Cs4TlZr7Ti4Nb7O42 (P1) by HSE06 → volume 17 Å³ per atom
Sc2Tc2C3 (C2/m) by r²SCAN → volume 13 Å³ per atom
ZrTeSe2 (P2_1/c) by r2SCAN+rVV10 → volume 27 Å³ per atom
Al4Ge2SiBS4 (P3m1) by r²SCAN → volume 20 Å³ per atom
CaLaY2Te4 (P4/mmm) by r2SCAN+rVV10 → volume 31 Å³ per atom
Mg3VS4 (Pm-3m) by HSE06+D3 → volume 16 Å³ per atom
CdInSbTe (R3m) by r2SCAN+rVV10 → volume 35 Å³ per atom
Sr6Mg23In (Fm-3m) by r²SCAN → volume 28 Å³ per atom
YCuO2 (P2/c) by r2SCAN+U → volume 14 Å³ per atom
Sn17Ge2 (P1) by r²SCAN → volume 34 Å³ per atom
V2CO (R-3m) by r²SCAN → volume 9 Å³ per atom
Cs2Au3 (R-3m) by r2SCAN+rVV10 → volume 33 Å³ per atom
Mn3Ni5 (Cmmm) by r²SCAN → volume 11 Å³ per atom
Sc2Zr3Te6 (P-31m) by r2SCAN+rVV10 → volume 27 Å³ per atom
W5Ir2B14 (Cmcm) by r²SCAN → volume 9 Å³ per atom
GaSi2PO2N4 (P21) by r²SCAN → volume 12 Å³ per atom
Tl2MgS4 (Fd-3m) by r2SCAN+rVV10 → volume 24 Å³ per atom
GaAl6 (Pbcm) by r²SCAN → volume 17 Å³ per atom
2H delafossite AuAlO2 by r²SCAN → volume 11 Å³ per atom
CdAl4As4S (R3m) by r²SCAN → volume 23 Å³ per atom
MgSi7C7 (P3m1) by r²SCAN → volume 11 Å³ per atom
TaCo4Ga3 (R-3m) by r²SCAN → volume 12 Å³ per atom
MgCoAlB6 (Pmma) by r²SCAN → volume 8 Å³ per atom
Ag2MnO3 (P4_12_12) by r2SCAN+U → volume 13 Å³ per atom